compound; space group; case; functional; remark; result
InMgBi; #216; at a pressure of 3 GPa; rSCAN; -; "density of electronic states g(E) within roughly 0.2 eV on either side of the Fermi level 0.269 states/eV per atom; Fermi velocity averaged over the Fermi surface 7.341 10⁵ m/s"
CGe2Si2; #44; -; DFT (LDA); -; density of electronic states g(E) within roughly 0.2 eV on either side of the Fermi level 0.070 states/eV per atom
BaCu2Ni; #160; at the lattice parameters of BaIr2Ni; DFT (LDA); -; "density of electronic states g(E) within roughly 0.2 eV on either side of the Fermi level 0.589 states/eV per atom; Fermi velocity averaged over the Fermi surface 4.583 10⁵ m/s"
Hf2VSe4Te2; #156; at the lattice parameters of Hf2SnSe4Te2; hybrid DFT (HSE06); -; "density of electronic states g(E) within roughly 0.2 eV on either side of the Fermi level 0.218 states/eV per atom; spin polarization P close to the Fermi level 52.75 %; largest local spin magnetic moment μ_spin 1.952 μ_B"
Y2CoRu3P4; C222; -; vdW-DF3-opt2; -; density of electronic states g(E) within roughly 0.2 eV on either side of the Fermi level 0.526 states/eV per atom
TiMnRhPb; F-43m; -; DFT (LDA); -; "density of electronic states g(E) within roughly 0.2 eV on either side of the Fermi level 0.479 states/eV per atom; Fermi velocity averaged over the Fermi surface 1.521 10⁵ m/s"
Ba2CuZnSn2; #187; -; rSCAN; -; density of electronic states g(E) within roughly 0.2 eV on either side of the Fermi level 0.480 states/eV per atom
MoTi3C4; #139; -; mBEEF; -; density of electronic states g(E) within roughly 0.2 eV on either side of the Fermi level 0.288 states/eV per atom
Mg4LaY; #216; -; rSCAN; -; density of electronic states g(E) within roughly 0.2 eV on either side of the Fermi level 0.938 states/eV per atom
ZrMoS4; #8; -; rVV10; -; density of electronic states g(E) within roughly 0.2 eV on either side of the Fermi level 0.635 states/eV per atom
Pt2Pd2Mg; #71; -; HSE12; -; density of electronic states g(E) within roughly 0.2 eV on either side of the Fermi level 0.371 states/eV per atom
SrNi2In3; #191; -; HISS; -; density of electronic states g(E) within roughly 0.2 eV on either side of the Fermi level 0.454 states/eV per atom
NbIr4; #87; -; DFT (r2SCAN); -; density of electronic states g(E) within roughly 0.2 eV on either side of the Fermi level 0.766 states/eV per atom
MnPd2PtO6; Cmmm; +0.75% biaxial strain in the (001) plane; WC; -; "density of electronic states g(E) within roughly 0.2 eV on either side of the Fermi level 0.400 states/eV per atom; spin polarization P close to the Fermi level -29.03 %; largest local spin magnetic moment μ_spin 4.066 μ_B"
NiZnGa; #38; -; hybrid DFT (HSE06); doubtful: the k-mesh, or the interpolation on it, may be too coarse; density of electronic states g(E) within roughly 0.2 eV on either side of the Fermi level 0.329 states/eV per atom
Ba3MgAg2; P4/mmm; -; DFT (r2SCAN); -; "density of electronic states g(E) within roughly 0.2 eV on either side of the Fermi level 0.972 states/eV per atom; free-carrier plasma energy averaged over all directions 3.591 eV; unscreened plasma energy in the basal plane 3.556 eV; unscreened plasma frequency along c 3.659 eV; bulk resistivity × MFP, directional mean 19.51 10⁻¹⁶ Ω m²; (ρλ)_ab 19.10 10⁻¹⁶ Ω m²"